Calculated properties

[r2SCAN+rVV10 on r2SCAN geometries] interstitial Ga in amorphous HfO2, charge q = +3, average of all cells (remark: not checked against measurements; a learned potential made the glass; may be too low, as a lower state was found; a lower path may be missing; a saddle is unconfirmed): barrier to migrate 10 Å from its lowest site = 3.74 eV
[hybrid DFT (HSE06)] V_O filled by one H in amorphous Sn-Zn-O, Sn:Zn = 1:1, site-averaged, Fermi level at the conduction band minimum (n-type limit), ½O2 and ½H2 references (remark: a learned potential made the glass; not checked against measurements; some of its traps are shallow in r2SCAN, and may ionise in a larger cell): formation energy (charge -1) = 4.05 eV
[optB86b-vdW on r2SCAN geometries] Al2Pt in Fm-3m, cubic, vacancy-mediated migration of Nb, substitutional on the Al site, paired with V_Al (remark: the same calculation in r2SCAN missed its lab check): activation energy of diffusion at a fixed vacancy concentration = 1.04 eV
[PBEsol ΔSCF on r2SCAN+rVV10 geometries] Ru(0001)-p(2×2)-O (θ = 1/4, hcp sites), surface Ru atom (bonded to H, O and 9 Ru; 1.1 Å below the adsorbate-free surface's top heavy atom; one of 2 alike) beside reacted SiH3(NEt2) (split into C4H11NSi (on O and Ru) and 2 × H (on Ru)), θ = 0.99 nm⁻² (remark: its lab check passed, but had no case like this; other products may be lower): core-level Ru 3d5/2 binding energy (from the Fermi level, calibrated to one measured line) = 279.94 eV, core-level Ru 3d5/2 binding-energy shift (relative to the substrate's own line) = -0.05 eV
[transition-state theory on r2SCAN+rVV10] hydrogenated amorphous silicon, with 10% H (modelled as H12Si108), reaction Si-H + HCl → Si-Cl + H2 of one molecule with one Si-H bond, at one 1.5 Å bond picked as typical, with the attacked Si bonded to H at 1.50, Si at 2.33, Si at 2.35 and Si at 2.48 Å, and the leaving H to 1 Si (remark: not checked against measurements; a learned potential made the glass; may be several orders of magnitude too high; no tunnelling or back reaction): log10 of the rate constant in s⁻¹ (once the molecule is beside the bond, 25 °C) = 8.6
[r2SCAN ΔSCF on r2SCAN+rVV10 geometries] hydroxylated monoclinic HfO2(001) surface (7.6 bridging OH/nm²), O atom (in C9H21O3Ti; bonded to C and Ti, and to Hf of the surface) of the adsorbed product of the step O-H* + Ti(OiPr)4 → O-Ti(OiPr)3* + iPrOH, θ = 0.95 nm⁻² (remark: its lab check passed, but had no case like this; the product may have lower forms): core-level O 1s binding energy (from the vacuum level of the adsorbate-free surface, calibrated to one measured line) = 536.33 eV, core-level O 1s binding-energy shift (relative to the substrate's own line) = 1.03 eV, initial-state part of the O 1s shift (relative to the substrate's own line) = 0.62 eV, final-state (screening) part of the O 1s shift (relative to the substrate's own line) = 0.41 eV
[ωB97X-D3(BJ)] insertion TiI4(g) + GeH2(g) → Ti(GeH2I)I3(g): transition-state entropy at 298 K and 1 bar (relative to the separated reactants, singlet path, step 2 of 2) = -157.6 J/(mol K), zero-point contribution to the transition-state enthalpy (relative to the separated reactants, singlet path, step 2 of 2) = 12.9 kJ/mol
[r2SCAN+rVV10//rev-vdW-DF2] balanced reaction Ni(CH2CHCH2)2(g) + 6 O2(g) ⟶ Ni(s) + 5 H2(g) + 6 CO2(g) (remark: this method missed its lab check, putting depositions too far uphill): electronic reaction energy = -23.93 eV, reaction free energy with each gas at 1 bar (200 °C) = -26.55 eV, reaction free energy with each gas at 1 bar (300 °C) = -26.96 eV, reaction free energy with each gas at 1 bar (400 °C) = -27.39 eV
[hybrid DFT (HSE06)] wurtzite ZnO in P63mc, hexagonal, Li_Zn-V_O pair, charge 0, spin 1/2, about Cs symmetry, nucleus: O with 4 Zn at 1.94 to 1.99 Å, 1.94 Å from the atom with the most spin, mean of 2 alike, the lower in isotropic coupling's size of 2 such (remark: this charge is never the stable one): net p spin on the atom (in its PAW sphere) = 0.016 electrons
[DD-r2SCAN] sapphire (Al2O3), Ca_Al-La_Al pair, lowest-energy structure taken separately for each charge (remark: the supercell may bias an open shell's anisotropy; not checked against measurements): slope of the formation energy with tensile biaxial strain in the (001) plane (charge 0) = -1002 meV/%, slope of the formation energy with tensile strain under uniaxial stress along [100] (charge 0, minimum over orientations) = -410 meV/%, slope of the formation energy with tensile strain under uniaxial stress along [100] (charge 0, maximum over orientations) = -320 meV/%
[r2SCAN on r2SCAN+rVV10 geometries] (101)-oriented α-cristobalite SiO2 with a single-silanol surface concentration of 4.9 × 10¹⁴ cm⁻², O atom (in C10H26MoN3O; bonded to H and Mo; accepting 2 H bonds from O, donating an H bond to O) of the adsorbed product of the step O-Mo(NtBu)2(NMe2)* + H2O → O-Mo(NtBu)(NHtBu)(NMe2)(OH)* (earlier: Mo(NtBu)2(NMe2)2 binds at O-H and loses NMe2 as HNMe2), θ = 0.61 nm⁻² (remark: the product may have lower forms): Bader charge of O (ground state) = -1.31 e, Bader charge of O (with the core hole, counting its charge) = -0.84 e, adsorbate's gain of Bader electrons with the core hole (which overstates the charge transfer) = 0.16
[r2SCAN+rVV10//rev-vdW-DF2] reaction SiCl4* → SiCl3* + Cl* on Ni-terminated δ-Ni2Si(100) (axes b < a < c) precovered with 7.6 O per nm², A = 1.05 nm² (remark: the same calculation in rev-vdW-DF2 missed its lab check on clean surfaces' barriers; the layer has a lower arrangement that the search missed; the surface itself rearranges; counts from the reactant's rearranged layer; may include a further rebuilding of the surface; any barrier to entering the layer is left out): energy of the transition state relative to the gas-phase reactant = -0.22 eV